Relaxed structures from a DFT study of Si(OEt)4 adsorbed on bare GaAs(110)

They can include metastable forms and reference structures, such as a clean host or a free molecule. Learned potentials proposed many of the starting structures, and made any amorphous part.

A slab (As30C8Ga30H20O4Si), relaxed in r2SCAN+rVV10 with the first 24 atoms held:
93
Lattice="11.9803 0 0 0 11.2952 0 0 0 32" pbc="T T F"
As 1.997 1.584 5
As 5.99 1.583 5.001
As 9.984 1.584 5
As 1.997 7.231 5
As 5.99 7.231 5
As 9.984 7.231 5
Ga 0 0.397 5.671
Ga 3.993 0.396 5.671
Ga 7.987 0.396 5.671
Ga 0 6.044 5.671
Ga 3.993 6.044 5.671
Ga 7.987 6.044 5.671
Ga 1.996 2.787 7.159
Ga 5.99 2.787 7.159
Ga 9.984 2.787 7.159
As 0 4.211 7.239
As 3.993 4.21 7.239
As 7.987 4.21 7.239
Ga 1.997 8.434 7.158
Ga 5.99 8.434 7.159
Ga 9.984 8.434 7.158
As 0 9.858 7.238
As 3.994 9.858 7.238
As 7.987 9.858 7.238
As 2.002 1.408 9.228
As 5.99 1.4 9.194
As 9.98 1.409 9.23
Ga 0 5.649 9.232
Ga 3.974 5.676 9.209
Ga 8.003 5.676 9.209
As 1.986 7.106 9.24
As 5.989 7.089 9.236
As 9.992 7.104 9.24
Ga 0 11.276 9.246
Ga 3.99 11.264 9.257
Ga 7.991 11.266 9.255
Ga 5.988 2.844 11.162
As 0.002 4.139 11.176
As 3.974 4.214 11.162
As 8.003 4.213 11.162
Ga 2.013 2.742 11.303
Ga 9.967 2.748 11.303
Ga 5.988 8.446 11.311
Ga 9.969 8.449 11.328
Ga 2.014 8.451 11.327
As 0 9.862 11.271
As 4.009 9.894 11.295
As 7.97 9.89 11.289
Ga 0.009 5.947 12.727
Ga 11.979 0.415 12.838
Ga 4.002 6 12.762
Ga 7.981 5.999 12.762
Ga 4.091 0.371 12.993
Ga 7.878 0.382 12.966
As 5.983 1.824 13.326
As 1.977 7.135 13.434
As 10.015 7.124 13.431
As 2.014 1.589 13.483
As 9.958 1.585 13.481
As 5.992 7.184 13.457
H 9.119 9.624 14.342
H 2.766 9.719 14.452
O 4.61 10.536 14.782
O 7.346 10.545 14.774
C 8.465 9.702 15.21
C 3.455 9.787 15.294
H 8.071 8.708 15.423
H 3.794 8.78 15.535
Si 5.98 10.631 15.721
H 7.518 1.805 15.882
H 9.566 0.008 16.135
H 5.498 3.235 16.104
H 2.51 0.203 16.192
C 9.192 10.308 16.382
C 2.819 10.489 16.466
O 5.955 0.661 16.63
O 5.945 9.31 16.647
H 10.044 9.672 16.636
C 6.885 1.744 16.772
H 1.936 9.926 16.778
C 6.122 3.029 16.974
H 6.823 3.857 17.102
H 8.551 10.381 17.264
H 3.501 10.554 17.317
H 7.524 1.526 17.634
H 5.488 2.967 17.859
H 6.469 7.078 17.938
H 7.922 8.084 17.993
C 6.067 9.183 18.061
C 6.909 7.971 18.383
H 5.061 9.072 18.48
H 6.5 10.097 18.484
H 6.969 7.829 19.463

A slab (As30C8Ga30H20O4Si), relaxed in r2SCAN+rVV10 with the first 24 atoms held:
93
Lattice="11.9803 0 0 0 11.2952 0 0 0 32" pbc="T T F"
As 1.997 1.584 5
As 5.99 1.583 5.001
As 9.984 1.584 5
As 1.997 7.231 5
As 5.99 7.231 5
As 9.984 7.231 5
Ga 0 0.397 5.671
Ga 3.993 0.396 5.671
Ga 7.987 0.396 5.671
Ga 0 6.044 5.671
Ga 3.993 6.044 5.671
Ga 7.987 6.044 5.671
Ga 1.996 2.787 7.159
Ga 5.99 2.787 7.159
Ga 9.984 2.787 7.159
As 0 4.211 7.239
As 3.993 4.21 7.239
As 7.987 4.21 7.239
Ga 1.997 8.434 7.158
Ga 5.99 8.434 7.159
Ga 9.984 8.434 7.158
As 0 9.858 7.238
As 3.994 9.858 7.238
As 7.987 9.858 7.238
As 2 1.409 9.23
As 5.99 1.401 9.196
As 9.978 1.407 9.229
Ga 0 5.649 9.233
Ga 3.976 5.675 9.209
Ga 8.005 5.675 9.209
As 1.988 7.104 9.24
As 5.991 7.088 9.236
As 9.993 7.105 9.24
Ga -0.001 11.276 9.246
Ga 3.989 11.266 9.255
Ga 7.989 11.264 9.257
Ga 5.992 2.843 11.167
As 11.977 4.137 11.176
As 3.977 4.211 11.162
As 8.006 4.213 11.162
Ga 2.012 2.747 11.305
Ga 9.966 2.741 11.305
Ga 2.011 8.449 11.327
Ga 5.991 8.446 11.309
Ga 9.966 8.452 11.327
As 0 9.862 11.27
As 4.01 9.892 11.29
As 7.97 9.894 11.296
Ga 11.97 5.946 12.726
Ga 0 0.413 12.839
Ga 3.998 5.999 12.76
Ga 7.978 6 12.762
Ga 4.103 0.383 12.971
Ga 7.884 0.373 12.992
As 5.997 1.827 13.334
As 1.964 7.122 13.429
As 10.004 7.134 13.434
As 2.021 1.584 13.482
As 9.965 1.587 13.485
As 5.987 7.184 13.454
H 2.841 9.632 14.335
H 9.194 9.719 14.434
O 4.619 10.539 14.774
O 7.354 10.536 14.785
C 3.497 9.698 15.203
C 8.508 9.772 15.279
H 3.887 8.7 15.406
H 8.166 8.762 15.5
Si 5.983 10.61 15.727
H 4.289 1.647 16.051
H 2.392 11.288 16.144
H 9.463 0.165 16.209
H 5.726 2.614 16.369
C 2.773 10.293 16.383
C 9.15 10.446 16.463
O 6.029 9.276 16.631
H 1.925 9.653 16.636
O 5.973 0.607 16.68
C 5.137 1.769 16.731
H 10.033 9.874 16.759
H 3.418 10.363 17.261
H 8.473 10.495 17.318
H 5.45 7.017 17.85
H 4.013 8.045 17.924
C 5.886 9.111 18.04
C 4.672 1.991 18.15
H 4.075 2.903 18.204
C 5.021 7.904 18.318
H 4.056 1.16 18.498
H 6.885 8.971 18.466
H 5.463 10.02 18.482
H 5.526 2.095 18.822
H 4.949 7.732 19.393

A slab (As30C8Ga30H20O4Si), relaxed in r2SCAN+rVV10 with the first 24 atoms held:
93
Lattice="11.9803 0 0 0 11.2952 0 0 0 32" pbc="T T F"
As 1.997 1.584 5
As 5.99 1.583 5.001
As 9.984 1.584 5
As 1.997 7.231 5
As 5.99 7.231 5
As 9.984 7.231 5
Ga 0 0.397 5.671
Ga 3.993 0.396 5.671
Ga 7.987 0.396 5.671
Ga 0 6.044 5.671
Ga 3.993 6.044 5.671
Ga 7.987 6.044 5.671
Ga 1.996 2.787 7.159
Ga 5.99 2.787 7.159
Ga 9.984 2.787 7.159
As 0 4.211 7.239
As 3.993 4.21 7.239
As 7.987 4.21 7.239
Ga 1.997 8.434 7.158
Ga 5.99 8.434 7.159
Ga 9.984 8.434 7.158
As 0 9.858 7.238
As 3.994 9.858 7.238
As 7.987 9.858 7.238
As 2 1.41 9.222
As 5.988 1.41 9.211
As 9.982 1.411 9.227
Ga 0.003 5.654 9.228
Ga 3.988 5.667 9.214
Ga 7.997 5.667 9.217
As 1.996 7.099 9.238
As 5.991 7.09 9.236
As 9.991 7.098 9.236
Ga 0.003 11.278 9.242
Ga 7.985 11.275 9.242
Ga 3.993 11.266 9.264
Ga 5.989 2.812 11.226
As 0.001 4.173 11.187
As 3.983 4.197 11.167
As 7.995 4.209 11.179
Ga 2.006 2.759 11.283
Ga 9.978 2.773 11.285
Ga 2.021 8.444 11.325
Ga 5.973 8.434 11.321
Ga 9.983 8.451 11.316
As 0.012 9.863 11.263
As 4.006 9.893 11.304
As 7.973 9.863 11.258
Ga 0.02 0.432 12.809
Ga 7.951 0.42 12.815
Ga 3.995 5.986 12.759
Ga 7.975 6.013 12.764
Ga 11.965 5.987 12.751
Ga 4.082 0.323 13.052
As 6.025 1.729 13.389
As 1.983 7.139 13.435
As 9.984 7.182 13.445
As 2.024 1.619 13.451
As 9.982 1.594 13.459
As 5.975 7.173 13.457
H 2.285 10.081 14.46
H 8.81 9.745 14.64
O 4.245 10.499 14.894
O 6.855 10.18 14.995
C 2.93 10.005 15.337
C 8.191 9.985 15.511
H 3.043 8.949 15.574
Si 5.527 10.178 15.929
H 8.543 10.935 15.927
H 4.378 2.116 16.093
H 7.909 7.94 16.118
H 2.278 0.562 16.227
H 6.769 1.426 16.237
C 8.309 8.87 16.524
C 2.383 10.804 16.492
O 5.2 8.743 16.583
H 1.394 10.414 16.746
H 9.365 8.718 16.755
C 4.945 2.263 17.014
H 5.32 3.289 17.013
C 6.102 1.295 17.096
O 5.635 11.234 17.152
H 4.545 6.34 17.411
H 3.02 10.729 17.375
H 7.786 9.108 17.452
H 6.253 6.615 17.775
H 4.274 2.136 17.865
C 5.014 8.367 17.944
H 6.683 1.457 18.007
C 5.234 6.877 18.064
H 3.996 8.632 18.25
H 5.706 8.925 18.583
H 5.068 6.551 19.092
